DFT results

At the r2SCAN+rVV10 level, the reaction CH3S* → CH3* + S* at a full inhibitor layer of methanethiol (bound by MeSH → CH3S* + ½ H2; 6.3 per nm²) on bare Ru(0001) slab (1.57 nm² cell) (remark: this method missed its lab check on layers' densities and losses) shows an activation barrier of 0.57 eV.
According to HSE06 on r2SCAN geometries, an O atom (bonded to 2 In and 1 Ga; 3.21 Å from the defect) at an O vacancy (charge 0; the missing O was bonded to 1 In and 2 Ga; nearest metals Ga at 1.5 Å, Ga at 1.7 Å, In at 2.4 Å, In at 3.2 Å and Ga at 3.6 Å) in amorphous InGaZnO$_{4}$ quenched at 3 K/ps (remark: such values missed their lab check; a learned potential made the glass) has a quadrupole coupling C_Q of ¹⁷O of 5.99 MHz.
According to r2SCAN+rVV10, hexagonal wurtzite AlN with 2.08% anion-site P doping (stress-free, Al48PN47 cell) has a mean Bader charge of Al of 2.50 e, a mean Bader charge of N of -2.50 e and a mean Bader charge of P of -2.37 e.
At the r2SCAN+rVV10 level, one Sc atom on a substrate-free GaS single layer with an isolated S vacancy in the uppermost S plane (where it lands from below) shows a Bader charge of Sc of 1.38 e, a Hirshfeld moment of Sc of 0.89 μB, a net spin moment of 1 μB and a shortest Sc-S distance of 2.45 Å.
At the LAK level, hexagonal LuAgSn in P6$_{3}$mc, no. 186 (r2SCAN structure) shows a mean Fermi velocity of 6.36 ×10⁵ m/s.
At the ωB97M-V//ωB97X-D3(BJ) level, gaseous GeCl2(NH3) (name: amminedichlorogermanium) shows a Ge 4p share of the extra electron's orbital in the fragmented anion of 86 %, a Cl 3p share of the extra electron's orbital in the fragmented anion of 11 % and a root-mean-square radius of the extra electron's orbital in the fragmented anion of 1.9 Å.
According to r2SCAN-D4//ωB97X-D3(BJ), the gas-phase reaction e + Rh(CO)(PF$_{3}$) → CO⁺ + Rh(PF$_{3}$) + 2e (remark: not checked against measurements) has a thermochemical threshold energy at 0 K of 15.75 eV.
At the one-shot HSE06 on r2SCAN+rVV10 orbitals and geometries level, an unsupported 8-cation-layer HfO$_{2}$ (-101) slab cleaved from the monoclinic P21/c phase (with 2 H2O taken up on each face per 35 Å² cell) (remark: this method missed its lab check; sensitive to the arrangement of H; the k-mesh can miss a band edge) shows an ionisation energy (from the bulk band edge, mean of both faces) of 7.29 eV.
At the r2SCAN+rVV10 level, Zn and Si co-doped wurtzite GaN (16.7% and 16.7% of cation sites, respectively) ((0001) film at 0% biaxial strain, one quasi-random Ga32Zn8Si8N48 cell) (remark: the same calculation in HSE06 missed its lab check) shows a calculated band gap (counting any defect levels) of 1.7 eV.
According to LAK on r2SCAN geometries, an In atom (neighbours O at 2.09, 2.11, 2.12, 2.22 and 2.29 Å; nearest metal Ga at 3.13 Å; 5.04 Å from the defect) at an O vacancy holding one H (charge 0; as H on metal; the missing O was bonded to 1 In and 2 Ga; nearest metals Ga at 1.9 Å, In at 1.9 Å, Ga at 2.1 Å, Ga at 3.1 Å and Ga at 3.6 Å) in amorphous indium gallium zinc oxide with an atomic ratio of In:Ga:Zn = 2:3:1 (remark: a learned potential made the glass; this form is never the stable one in HSE06) has a net s spin on the atom (in its PAW sphere) of 0.001 electrons, a net p spin on the atom (in its PAW sphere) of 0.001 electrons and a net d spin on the atom (in its PAW sphere) of 0.001 electrons.
According to r2SCAN meta-GGA, the Al vacancy on Al/Ta-terminated D022 Al3Ta(112) (ideal cut) (remark: this method missed its lab check on pure metals' adatoms; its lowest form is Ta vacancy plus Ta on Al's site) has a migration barrier (along [11-1]) of 2.13 eV, an activation energy of diffusion, formation plus migration (along [11-1], stoichiometric crystal at 300 °C) of 3.38 eV, a migration barrier counted from the lowest metastable state on its path (along [11-1]) of 1.28 eV, a migration barrier (across [11-1]) of 1.83 eV, an activation energy of diffusion, formation plus migration (across [11-1], stoichiometric crystal at 300 °C) of 3.07 eV and a migration barrier counted from the lowest metastable state on its path (across [11-1]) of 0.97 eV.
At the a collision-limit estimate on r2SCAN-D4//PBE0-D3(BJ) level, the gas-phase reaction InH2(OH) → InH(OH) + H (remark: not checked against measurements) shows a log10 of an upper bound on the high-pressure rate constant in s⁻¹ (200 °C) of -14.0, a log10 of an upper bound on the high-pressure rate constant in s⁻¹ (300 °C) of -8.7 and a log10 of an upper bound on the high-pressure rate constant in s⁻¹ (400 °C) of -4.9.
According to r2SCAN+rVV10, a 6-atom Mo cluster on monolayer 1T-HfS2 (lowest heaped or upright form) has a shortest Mo-Mo distance within the cluster of 2.38 Å, a shortest distance to a surface S atom of 2.28 Å, a net Bader charge on the cluster of 2.18 e, a net Hirshfeld spin moment on the cluster of 1.5 μB and an adhesion energy against the free cluster frozen in this shape (positive if bound) of 8.38 eV.
According to transition-state theory on optB88-vdW//r2SCAN+rVV10, the reaction HfCp(NMe2)3 → Hf(C5H5)(NMe2)2* + NMe2* (HfCp(NMe2)3 = (cyclopentadienyl)tris(dimethylamido)hafnium) at a full inhibitor layer of benzaldehyde (bound by benzaldehyde → C7H5O* + ½ H2; 2.0 per nm²) on bare W(110) slab (1.48 nm² cell, gas at 10 Pa) (remark: not checked against measurements; from a constrained structure, not a true saddle; the inhibitors move aside, over an unknown barrier; with estimated vibrations) has a log10 of the rate constant of the reaction from the adsorbed state in s⁻¹ (250 °C) of -21.4.
At the r2SCAN meta-GGA level, an O atom (bonded to 1 In and 3 Zn; 2.67 Å from the defect) at an O vacancy holding one H (charge +1; as H on metal; the missing O was bonded to 2 In and 2 Zn; nearest metals Zn at 1.8 Å, Zn at 2.3 Å, In at 2.5 Å, In at 2.6 Å and Zn at 2.8 Å) in non-crystalline In-Zn oxide of metal composition In:Zn = 1:3 (remark: such values missed their lab check; a learned potential made the glass; the sign means little, as η is near 1) shows a quadrupole coupling C_Q of ¹⁷O of -2.18 MHz and a field-gradient asymmetry η of 0.94.
According to PBE0-D3(BJ), gaseous Ta(NEt)(OtBu)3 has a Ta-N distance (centre to ligand) of 1.771 Å, a Ta-O distance (centre to ligand) of 1.895 Å, an intrinsic atomic orbital charge on the central Ta of 1.60 e and a Bader charge on the central Ta of 2.75 e.